Simulation summary

With r²SCAN, we obtain for CoNi (Pnma) an elastic stiffness C11 of 392 GPa, an elastic stiffness C12 of 117 GPa, an elastic stiffness C13 of 184 GPa, an elastic stiffness C22 of 426 GPa, an elastic stiffness C23 of 131 GPa and an elastic stiffness C33 of 341 GPa.
With HSE06, we obtain for V5P6O24Te (P1) a calculated bandgap energy of 0.30 eV.
Calculations on YPS$_4$ (yttrium thiophosphate) (I4$_1$/acd) with r²SCAN yield a hydrostatic pressure coefficient of the energy gap of 30.4 meV/GPa, a calculated bandgap volume deformation potential α$_V$ of -1.34 eV, a calculated volume deformation potential of the minimum direct band gap of -1.47 eV and a bulk modulus B of 44.2 GPa.
Calculations on Cs2TeF6 (P63mc) with HSE06 yield a calculated bandgap energy of 5.72 eV.
With r²SCAN, we obtain for ordered Ba$_{0.5}$Sr$_{0.5}$Mg (Cm) a barium 5d density of states at the Fermi energy per eV per barium atom of 1.08 and a strontium 4d density of states at the Fermi energy per eV per strontium atom of 0.96.
With r²SCAN, we obtain for Sc3ZrRu2 (P4/mmm) a number of 3d electrons per scandium atom in filled states of 1.8, a scandium 3d band centre (filled states only, Fermi level at zero) of -1.75 eV, a number of 4d electrons per zirconium atom in filled states of 3.2, a zirconium 4d band centre (filled states only, Fermi level at zero) of -0.96 eV, a number of 4d electrons per ruthenium atom in filled states of 7.6 and a ruthenium 4d band centre (filled states only, Fermi level at zero) of -1.90 eV.
Calculations on Mo2GeC (P63/mmc) with r²SCAN yield a formation energy from the elements of -0.06 eV per atom.
With r²SCAN, we obtain for BaMgAu2 (R-3m) a spectral reflectance R(λ) at 450 nm of 48 %, a spectral reflectance R(λ) at 550 nm of 52 %, a spectral reflectance R(λ) at 633 nm of 56 % and a spectral reflectance R(λ) at 650 nm of 56 %.
With r²SCAN, we obtain for Ga$_3$Ti$_5$V (P6$_3$/mcm) a total magnetic moment per atom of 0.17 μB/atom.
With r²SCAN, we obtain for AuCaLa$_2$ (Cmcm) a Ca-site V$_{zz}$ of -1.46 ×10²¹ V/m², a Ca quadrupolar asymmetry parameter η$_Q$ of 0.36, a size of the Ca NMR quadrupolar coupling C$_Q$ of 1.44 MHz, a max. NQR freq. (Ca) of 0.305 MHz, a La-site V$_{zz}$ of 7.38 ×10²¹ V/m² and a La quadrupolar asymmetry parameter η$_Q$ of 0.77.
Calculations on C10H14NO5P (P21) with r2SCAN+rVV10 yield a mean Bader basin volume V$_{Bader}$ of C of 10.0 Å^3, a mean Bader basin volume V$_{Bader}$ of H of 5.5 Å^3, a mean Bader basin volume V$_{Bader}$ of P of 3.6 Å^3, a mean Bader basin volume V$_{Bader}$ of O of 17.2 Å^3 and a mean Bader basin volume V$_{Bader}$ of N of 12.5 Å^3.
With r2SCAN+rVV10 shifted to the HSE06 gap, we obtain for KCaCl3 (Cmcm) a refractive index at 589 nm for light polarized along a of 1.67, a RI at 589 nm (along b) of 1.66 and a refractive index n$_c$ at 589 nm of 1.66. Experimentally, KCaCl3 (chlorocalcite, Pnma) has a refractive index of 1.568 (at 589 nm, mean index, very low birefringence).
Calculations on ordered Ba$_{0.5}$Ca$_{0.5}$S (R$\bar{3}$m) with r2SCAN+rVV10 yield a size of the Ca NMR quadrupolar coupling C$_Q$ of 0.726 MHz, a max. NQR freq. (Ca) of 0.156 MHz, a S-site V$_{zz}$ of -0.31 ×10²¹ V/m², a S quadrupolar asymmetry parameter η$_Q$ of 0.00, a size of the S NMR quadrupolar coupling C$_Q$ of 0.528 MHz and a max. NQR freq. (S) of 0.264 MHz.
Calculations on GaPt$_2$Sr (R$\bar{3}$m) with r²SCAN yield a formation energy from the elements of -0.94 eV per atom.
Calculations on Ca$_2$Pd$_3$Y (Cmmm) with r²SCAN yield a product of resistivity and electron mean free path along the least favourable axis of 16.0 ×10⁻¹⁶ Ω m².
Calculations on GeMnTi (Pnma) with r²SCAN yield a size of the Mn NMR quadrupolar coupling C$_Q$ of 14.9 MHz, a max. NQR freq. (Mn) of 4.20 MHz, a Ge-site V$_{zz}$ of -2.47 ×10²¹ V/m², a Ge quadrupolar asymmetry parameter η$_Q$ of 0.35, a size of the Ge NMR quadrupolar coupling C$_Q$ of 11.7 MHz and a max. NQR freq. (Ge) of 1.93 MHz.
With r²SCAN, we obtain for YZrIr (P-62m) a spectral reflectance R(λ) at 450 nm of 44 %, a spectral reflectance R(λ) at 550 nm of 42 %, a spectral reflectance R(λ) at 633 nm of 47 % and a spectral reflectance R(λ) at 650 nm of 49 %.
With r²SCAN, we obtain for OSc$_6$Sn$_2$ (Fm$\bar{3}$m) a density of states at the Fermi energy of 0.53 per eV per atom.
Calculations on Au$_3$CuF$_9$ (C222$_1$) with r²SCAN yield an opposite-spin valence band edge below the VBM of 0.12 eV and a width of the fully spin-polarized energy window above the CBM of 0.26 eV.
With r²SCAN, we obtain for PtRh$_3$Zr$_4$ (Pm) a spectral reflectance R(λ) at 450 nm of 51 %, a spectral reflectance R(λ) at 550 nm of 51 %, a spectral reflectance R(λ) at 633 nm of 52 % and a spectral reflectance R(λ) at 650 nm of 52 %.
With r²SCAN, we obtain for BaPt3GaSi (Cmcm) an average interband contribution to Im(ε) in the 800–2500 nm range of 17.
With HSE06, we obtain for NaCu2(SO4)2(OH)·H2O (Cm) a highest Cu on-site moment magnitude within atom-centered spheres of 0.78 μB.
Calculations on NOSe$_2$Tb$_3$ (C2/m) with r²SCAN yield an elastic stiffness C46 of 8.0 GPa.
With r2SCAN+rVV10, we obtain for C12H28O4P2PtS4 (P-1) an elastic stiffness C24 of 0.9 GPa, an elastic stiffness C25 of 1.8 GPa, an elastic stiffness C26 of 0.1 GPa, an elastic stiffness C34 of -2.1 GPa, an elastic stiffness C35 of -0.1 GPa and an elastic stiffness C36 of 0.1 GPa.
Calculations on CaMg$_5$S$_6$ (C2/m) with r2SCAN + spin-orbit coupling yield a valence-band Δ$_{SO}$ of 0.090 eV, a VB spin splitting of 0.00 meV, a linear-in-k valence-band spin-splitting parameter of 0.00 eV Å, a spin-splitting energy ΔE (CB) of 0.00 meV and a k-linear conduction-band spin-splitting coefficient of 0.00 eV Å.
Calculations on TlAg2SrF8 (P2/m) with r²SCAN yield a saturation magnetization of 0.067 T and a spin polarization P at the Fermi energy of -100 %.
With r²SCAN, we obtain for Al$_4$RhRu$_3$ (I4/mmm) a product of resistivity and electron mean free path along the least favourable axis of 9.69 ×10⁻¹⁶ Ω m².
With r²SCAN, we obtain for Ca$_3$Cu$_2$Ni (Pnma) a density of states at the Fermi energy of 0.54 per eV per atom.
With r²SCAN, we obtain for RbCrS2 (R-3m) a formation energy from the elements of -1.22 eV per atom.
Calculations on Ba$_2$Ce$_3$Se$_8$ (C2/m) with r2SCAN+rVV10 yield a mean Bader basin volume V$_{Bader}$ of Ba of 30.0 Å^3, a mean Bader basin volume V$_{Bader}$ of Ce of 19.7 Å^3 and a mean Bader basin volume V$_{Bader}$ of Se of 40.8 Å^3.
Calculations on Bi3GaTe6 (Cmc21) with r2SCAN+rVV10 yield a first-neighbor distance r(Ga–Te) of 2.58 Å and a first-neighbor distance r(Bi–Te) of 3.11 Å.
Calculations on CaIr$_2$NbV (I$\bar{4}$m2) with r²SCAN yield a Ca-site V$_{zz}$ of 1.37 ×10²¹ V/m², a Ca quadrupolar asymmetry parameter η$_Q$ of 0.00, a size of the Ca NMR quadrupolar coupling C$_Q$ of 1.35 MHz, a max. NQR freq. (Ca) of 0.289 MHz, a Nb-site V$_{zz}$ of 10.7 ×10²¹ V/m² and a Nb quadrupolar asymmetry parameter η$_Q$ of 0.00.